PET-OMat-S (machine-learned potential) predicts that Sb substituting for Fe in FeB in Cmcm (1 in 12) has a substitution energy E_sub of 5.59 eV.
PET-MAD-S 1.6 (machine-learned potential) predicts that Ir3PdCa6Sr4 in P1 has a Hill shear modulus of 15.59 GPa, a VRH Young's modulus of 40.15 GPa, a highest zone-center phonon frequency of the computed cell of 225.9 cm-1, a ΔH_mix relative to Sr2Ca3Ir2 (C2/m) and Sr2Ca3Pd2 (C2/m) of -8.265 meV/atom, a νH of 0.288 and a vL (polycrystal) of 3.222 km s⁻¹.
MS1 predicts that TaHf2S4Te2 in P3m1 has a density of electronic states g(E) within roughly 0.4 eV on either side of the Fermi level of 0.362 states/eV per atom.
vdW-DF-cx predicts that NiAs-type BaO has a calculated width of the largest electronic gap close to EF of 2.503 eV and a calculated ε(lowest unoccupied) − ε(highest occupied) of 2.503 eV. In experiments on BaO (Fm-3m), the band gap is 3.8 eV.
r2SCAN predicts that the (100) facet of InPt2Np2 in P4/mbm (7.6 Å slab) (remark: doubtful: it includes the strain energy of another functional's geometry) has a surface formation energy of 1.36 J m-2.
PBEsol gives Zr3FeCu in C2/m a frequency of the lowest Γ-point optical mode (negative values denote imaginary frequencies) of 62.87 cm-1.
PET-OMAD-S (machine-learned potential) gives As substituting for Ge in YRu2Ge2 in I4/mmm (1 in 10) a substitution energy E_sub of -0.33 eV.
PBEsol predicts that BeZnSeTe in P3m1 has an atomic volume of 22.2 Å³ per atom.
r2SCAN gives Fe4Sc2SiGeC2 in Amm2 a density ρ of 5.938 g/cm3, a mean NN distance of 1.996 Å, a lattice parameter a of 6.646 Å, a b of 3.595 Å, a lattice constant c of 10.26 Å and an average distance between Si and its 6 nearest neighbours of 2.285 Å.
OFR2 predicts that purple plague (Al2Au) has a density of electronic states g(E) within roughly 0.4 eV on either side of the Fermi level of 0.303 states/eV per atom.
PET-OMAD-S+D3(BJ) (machine-learned potential) gives HgAuS in C2/m (remark: doubtful: it relaxed to a cell whose proportions differ from the given one's by over 8%) a frequency of the lowest Γ-point optical mode (negative values denote imaginary frequencies) of 46.98 cm-1.
PBEsol gives ZnMgCdS3 in Pm an average distance between Zn and its 4 nearest neighbours of 2.353 Å and an average distance between Mg and its 4 nearest neighbours of 2.452 Å.